Task: estimate the HSE06 on r2SCAN geometries result for an O atom (bonded to 2 In, 1 Ga and 1 Zn; 2.55 Å from the defect) at an O vacancy (charge +2; the missing O was bonded to 3 In and 1 Zn; nearest metals In at 2.4 Å, In at 2.5 Å, Zn at 2.7 Å, In at 2.9 Å and Zn at 3.1 Å) in a-InGaZnO (In:Ga:Zn = 5:1:6) (remark: such values missed their lab check; a learned potential made the glass).
Answer: quadrupole coupling C_Q of ¹⁷O -2.63 MHz

Task: estimate the r2SCAN with HSE06 band edges result for a substitutional chlorine impurity at the carbon site in beta-silicon carbide (in the growth that favours it most, with chemical potentials relative to the elements of -1.8 eV for Cl and -0.59 eV for C) (remark: not converged with the cell's size; not checked against measurements).
Answer: formation energy with Fermi level at valence band top (charge +2) 2.56 eV and formation energy with Fermi level at valence band top (charge +1) 4.35 eV

Task: estimate the PBE0-D3(BJ)//ωB97X-D3(BJ) result for gaseous ICl (name: iodine monochloride) (remark: not checked against measurements).
Answer: vertical ionization energy 9.93 eV, adiabatic ionization energy 9.89 eV, vertical electron affinity 1.37 eV, adiabatic electron affinity 2.54 eV and anion vertical detachment energy 3.54 eV

Q: What does r2SCAN on r2SCAN+rVV10 geometries give for reacted Si2Cl6 (split into Cl4Si2 (on O and Zr) and 2 × Cl (on Zr)) on bare ($\bar{1}$11) surface of monoclinic ZrO$_2$ (coverage 0.75 per nm²) (remark: other products may be lower)?
A: The shift of the vacuum level by the adsorbate (relative to the adsorbate-free surface) is 0.26 eV.

Q: What does r2SCAN+rVV10 give for an O atom (bonded to 2 H, and to Zn of the surface; donating an H bond to O) of intact adsorbed H2O on clean amorphous InGaZnO$_4$ surface (coverage 0.86 per nm²) (remark: one small patch, and a learned potential made the glass; at best metastable, as a reacted form is lower)?
A: The shortest bond length O-H is 0.96 Å, the longest bond length O-H is 1.03 Å, the bond length O-Zn (to the surface) is 2.03 Å, the hydrogen-bond length from H to its acceptor (donated to O) is 1.56 Å and the height above the adsorbate-free surface's top heavy atom is 0.2 Å.

Task: estimate the rev-vdW-DF2 result for atomic O adsorbed on Ru(0001) precovered with 15.7 Si per nm² (1.02 nm² cell) (remark: this method missed its lab check on clean surfaces; the layer is metastable).
Answer: formation energy (against H2O(g) and H2(g)) -0.60 eV and change in adsorption energy from the clean surface (positive if weaker) 0.03 eV

Task: estimate the r2SCAN molecular dynamics result for one impact of a neutral 6.8 eV Xe atom on adsorbate-free Pt(111) (incident at 45° from the normal, on a line that passes 1.30 Å from Pt at the top and 0.93 Å from Pt at the top, slab at 0 K, depths below the host's highest atom, negative above it) (remark: one trajectory, not a mean).
Answer: depth of the projectile (at 1.3 fs) -4.38 Å, depth of the projectile (at 24 fs) -3.87 Å, depth of the projectile (at 44.4 fs) -3.40 Å, depth of the projectile (at 64.9 fs) -2.94 Å, depth of the projectile (at 85.6 fs) -2.49 Å and depth of the projectile (at 107.5 fs) -2.06 Å

Q: What does RPBE//r2SCAN+rVV10 give for the removal of one surface atom as RuCl4(g) on initially bare RuO$_2$(110), after replacing 7.7 O per nm² by 2 Cl each (1.18 nm² cell) (remark: not checked against measurements; a rebuilt layer, which a real surface needn't reach; an upper bound; its electronic state is in doubt)?
A: The removal energy (at the easiest site found, with any ligands taken from the surface) is -0.10 eV.